DFT results

Formula & Symmetry & Case & Theory & Result \\
\hline
Sc₂Y₂AlN₅ & No. 160 & neutral yttrium vacancy (V_Y) (site 2 of 2), 30-atom cell & B3LYP & computed largest eigenvalue gap in the neighborhood of the Fermi level 1.116 eV; computed energy gap between occupied and unoccupied states 0.000 eV; maximum atom-resolved spin moment 0.195 Bohr magnetons \\
Fe2Co3PtNi2 & R3m & - & PET-OMat-S (machine-learned potential) & Hill-averaged shear modulus G_H 87.33 GPa; isotropic Young's modulus in the Voigt–Reuss–Hill (VRH) scheme 225.2 GPa; C11 346.3 GPa; C12 125.2 GPa; C13 78.63 GPa; C33 347.2 GPa \\